Cu6InSn (space group P-6m2); r²SCAN; heat of formation 0.01 eV/atom
Sc4PdCu2In (space group R-3m, no. 166); r²SCAN; CIELAB lightness L* 70; a* 1; color parameter b* 3; chroma C* 3
La3RhIn3Sn2 (space group P-62m, no. 189); r²SCAN; heat of formation -0.82 eV/atom
vanadium(III) oxyfluoride (space group P21/c, no. 14); r²SCAN+U; energy offset ΔE to the next same-spin valence band 0.00 eV
Tl2PuBr2Cl4 (space group C2/m, no. 12); r²SCAN+U; magnetic moment on the plutonium atom 3.89 μB; magnetic moment on the bromine atom -0.03 μB
Fr4Sb2S5 (space group Cm, no. 8), 121Sb Mössbauer effect; r²SCAN+rVV10; average Mössbauer isomer shift (IS) referenced to InSb -1.94 mm/s
Au3Sb (space group Cmcm); r²SCAN; Fermi-level density of states 0.29 per eV per atom
C16H17NSi (space group P21/m, no. 11); r²SCAN+SOC; hole-band spin splitting 0.00 meV; VB spin-splitting coefficient α 0.00 eV Å; SOC-induced conduction-band spin splitting 0.00 meV; spin-splitting coefficient αCB 0.00 eV Å
CaCu2S2 (space group P-3m1, no. 164); r²SCAN; mean Bader basin volume V_Bader of Ca 12.6 Å³; mean Bader basin volume V_Bader of Cu 13.2 Å³; mean Bader basin volume V_Bader of S 23.2 Å³
Ca2La3Ru (space group Immm); r²SCAN; distance between the nearest lanthanum and ruthenium atoms 2.81 Å; minimum Ca–Ca interatomic distance 3.99 Å
Rh5AuAl4 (space group P4/mmm); r²SCAN; shear elastic modulus 99.4 GPa; Young's modulus 257 GPa; Poisson's ratio ν 0.29; mass per unit volume 9.91 g cm⁻³; inverse volume compressibility 206 GPa; universal elastic anisotropy index 0.07
Hf12InAl3 (space group P4/mmm, no. 123); r²SCAN; mean atomic volume 20.5 Å3/atom
Cu2S (space group Pn-3m); r²SCAN shifted to the HSE06 gap; refractive index in the long-wavelength limit 2.47; high-frequency dielectric constant ε∞ 6.11; real part of the complex refractive index at 589 nm 2.69; photon energy hν at the 1 per micron onset of direct absorption 2.65 eV; calculated absorption threshold measured from the band-gap energy 0.00 eV; photon energy hν at the 10 per micron onset of direct absorption 2.86 eV
iron vanadate (space group Pnc2, no. 30); r²SCAN+U; hole effective mass along the b axis 2.0 m_0; hole effective mass along c 2.3 m_0; hole effective mass along a 3.0 m_0
RbGaHfBr6 (space group P-31c, no. 163); r²SCAN+rVV10; number of electrons in occupied 4p states per Br atom 5.4; DOS-weighted average of E − E_VBM over occupied Br 4p states -2.23 eV
HfTa2Sb (space group Cmcm, no. 63); r²SCAN; elastic constant C44 21.5 GPa; elastic constant C55 104 GPa; elastic constant C66 55.7 GPa